Simulation summary

r2SCAN+U gives Mn2 O14 P4 Si1 (C2/c, #15) a 3d-projected electron count per Mn site in the occupied bands of 5.1, an occupied Mn 3d band center relative to the valence band maximum of -2.03 eV, a 3p-projected electron count per Si site in the occupied bands of 0.8, an occupied Si 3p band center relative to the valence band maximum of -7.89 eV, a 3p-projected electron count per P site in the occupied bands of 1.0 and an occupied P 3p band center relative to the valence band maximum of -6.86 eV.
r2SCAN+U gives Cr3 Mg2 O8 (P6_3mc, #186) an electron DOS mass mde of 8.0 m_0, an effective conduction band density of states (300 K) of 5.7e+20 cm⁻³, a splitting between the lowest CB and the next like-spin CB of 0.00 eV, an exchange splitting between the conduction band minima of the two spin channels of 1.88 eV, a hole effective mass of 7.4 m_0 and a hole density-of-states effective mass of 7.8 m_0.
r²SCAN predicts that Am1 C1 Na1 O5 (P6_3/mmc, #194) has a V/N of 12.8 Å³/atom.
r²SCAN predicts that Cu5 Ge2 (R3m, #160) has a 3d-projected electron count per Cu site in the occupied bands of 9.7, a normalized first moment of the occupied Cu 3d projected density of states about EF of -3.47 eV, a 4s-projected electron count per Ge site in the occupied bands of 1.6, a normalized first moment of the occupied Ge 4s projected density of states about EF of -9.02 eV, a 4p-projected electron count per Ge site in the occupied bands of 3.4 and a normalized first moment of the occupied Ge 4p projected density of states about EF of -3.97 eV.
r²SCAN gives Pt2Au3Zn4 (C2/m) a density of states at the Fermi level of 0.22 per eV per atom.
r2SCAN+rVV10 predicts that Ag1 Cl6 Hg1 Tl2 (C2/m, #12) has a magnetic moment per atom of 0.00 μB/atom.
r²SCAN predicts that β-Mn-type Mo3Co2N has an electric field gradient (EFG) Vzz at molybdenum nuclei of 8.80 ×10²¹ V/m², a Mo quadrupolar asymmetry parameter ηQ of 0.33, an absolute value of eQV_zz/h at the molybdenum nucleus of 4.68 MHz, a highest-frequency Mo NQR line of 1.38 MHz, an electric field gradient (EFG) Vzz at cobalt nuclei of -0.46 ×10²¹ V/m² and a Co quadrupolar asymmetry parameter ηQ of 0.00.
HSE predicts that Am1 Cs6 S4 (P6_3mc, #186) has a computed bandgap of 1.17 eV.
r²SCAN predicts that Li2 O7 S2 (Pnma, #62) has a 44 component of the elastic stiffness tensor in Voigt notation of 22.1 GPa, a 55 component of the elastic stiffness tensor in Voigt notation of 19.7 GPa and a 66 component of the elastic stiffness tensor in Voigt notation of 18.6 GPa.
r2SCAN+rVV10 gives C4H3KN2O2S (P2/c, #13) a mean net atomic charge of K from Bader analysis of 0.87 e, a mean net atomic charge of C from Bader analysis of 0.83 e, a mean net atomic charge of O from Bader analysis of -1.29 e, a mean net atomic charge of N from Bader analysis of -1.34 e, a mean net atomic charge of H from Bader analysis of 0.38 e and a mean net atomic charge of S from Bader analysis of -0.09 e.
r²SCAN gives Gd2 Pt1 Ru1 (P4/mmm, #123) a μ0M of 1.96 T and an electron spin polarisation at εF of 0.0 %.
r2SCAN+U gives Cr1 F3 (R-3c, #167) a mean atoms-in-molecules (AIM) basin volume for Cr of 7.5 Å³ and a mean atoms-in-molecules (AIM) basin volume for F of 13.0 Å³.
r2SCAN+rVV10 predicts that C22H12S4 (P-1, #2) has a 2p-projected electron count per C site in the occupied bands of 3.1, a 1s-projected electron count per H site in the occupied bands of 0.7, an occupied H 1s band center relative to the valence band maximum of -7.06 eV, a 3p-projected electron count per S site in the occupied bands of 3.9 and an occupied S 3p band center relative to the valence band maximum of -4.89 eV.
r²SCAN predicts that Ca1 N2 Si1 (I-42d, #122) has a modulus of rigidity of 83.8 GPa, a modulus of elasticity of 212 GPa, a negative ratio of transverse to axial strain of 0.26, a density of 3.33 g/cm3, an incompressibility K of 138 GPa and a universal anisotropy index (5G_V/GR + KV/KR − 6) of 1.8.
r²SCAN gives MnRuAl2 (P4/mmm) a modulus of rigidity of 108 GPa, a modulus of elasticity of 261 GPa, a negative ratio of transverse to axial strain of 0.21, a density of 6.38 g/cm3, an incompressibility K of 150 GPa and a universal anisotropy index (5G_V/GR + KV/KR − 6) of 0.30.
r²SCAN gives In1 S3 Sn2 (Immm, #71) a Drude plasma energy ħΩ_p of 3.27 eV, a √⟨v_F²⟩ of 6.76 ×10⁵ m/s, a ρ0λ product of 32.2 ×10⁻¹⁶ Ω m², a minimum plasma frequency of 2.98 eV, a maximum plasma frequency of 3.68 eV and a ρ × λ (best axis) of 24.4 ×10⁻¹⁶ Ω m².
r²SCAN gives Nd4B4O11F2 (C2/c) a modulus of rigidity of 73.0 GPa, a modulus of elasticity of 189 GPa, a negative ratio of transverse to axial strain of 0.29, a density of 6.07 g/cm3, an incompressibility K of 151 GPa and a universal anisotropy index (5G_V/GR + KV/KR − 6) of 0.14.
r²SCAN predicts that sillenite Bi12ZnO20 has a 6s-projected electron count per Bi site in the occupied bands of 1.7, a normalized first moment of the occupied Bi 6s projected density of states about EF of -8.17 eV, a 6p-projected electron count per Bi site in the occupied bands of 1.4, a normalized first moment of the occupied Bi 6p projected density of states about EF of -3.41 eV, a 3d-projected electron count per Zn site in the occupied bands of 9.9 and a normalized first moment of the occupied Zn 3d projected density of states about EF of -4.48 eV.
HSE predicts that K2Co3V2O8(OH)2 (C2/m) has a computed minimum direct band gap of 3.94 eV.
r2SCAN+rVV10 shifted to the HSE06 gap gives C32H28N2O6S2 (P-1, #2) a long-wavelength limit of the optical refractive index n∞ of 1.85, an electronic contribution to the dielectric constant of 3.42, a real refractive index (589 nm) of 1.94, a zero-frequency electronic birefringence Δn(0) of 0.486, a Δn at 589 nm of 0.639 and an Abbe coefficient of 9.4.
r²SCAN predicts that Ga1 In2 Rh3 (Cmmm, #65) has a ρλ product along the least favorable axis of 20.4 ×10⁻¹⁶ Ω m².
r2SCAN+U gives Mo1 Na5 O5 (C2/m, #12) a splitting between the top valence band and the next same-spin band of 1.25 eV.
r²SCAN predicts that Sc4Sb3 (I-43d) has a Drude plasma energy ħΩ_p of 1.00 eV, a √⟨v_F²⟩ of 1.80 ×10⁵ m/s, a ρ0λ product of 96.5 ×10⁻¹⁶ Ω m² and a charge-current spin polarization Pj of 77 %.
r²SCAN gives the 121Sb Mössbauer spectrum of Li3Zn2SbO6 (C2/m) a Sb Mössbauer shift δ (w.r.t. InSb) of 7.71 mm/s, a Sb quadrupole interaction eQV_zz of 0.75 mm/s, an electric field gradient (EFG) Vzz at antimony nuclei of -1.71 ×10²¹ V/m² and a Sb quadrupolar asymmetry parameter ηQ of 0.79.